B8P3As2Sb3 [P3m1] / PET-MAD-S 1.6 (machine-learned potential) / softest optical mode frequency at q = 0 (negative if unstable): 54.12 cm⁻¹
zinc-blende SiGe [F-43m], +3.38% shear strain between [110] and [001] / PET-OMat-S (machine-learned potential) / softest optical mode frequency at q = 0 (negative if unstable): 393.8 cm⁻¹
NaNO$_{3}$ (sodium nitrate) [R32, no. 155] / PBE / softest optical mode frequency at q = 0 (negative if unstable): 45.25 cm⁻¹ / mean clamped-ion dielectric constant: 2.200 / directionally averaged long-wavelength refractive index: 1.483 / Δn (n$_{e}$ − n$_{o}$): -0.218; vs lab value: NaNO3 (nitratine, R-3c): refractive index = 1.5 (at 589 nm, mean refractive index); NaNO3 (soda-niter, R-3c): size of the birefringence = 0.251 (single crystal, at 589 nm)
Ge$_{5}$Si [Imm2, no. 44], +1.5% biaxial strain in the (001) plane / Tersoff (force field) / softest optical mode frequency at q = 0 (negative if unstable): 131.5 cm⁻¹